Pb₁₆HgZr₁₅O₄₈ in R3, #146
functional: HSE06 hybrid DFT
calculated Eg (with SOC): 3.05 eV
volumetric mass density: 8.16 g/cm^3
formation energy with respect to competing phases: 61 meV atom⁻¹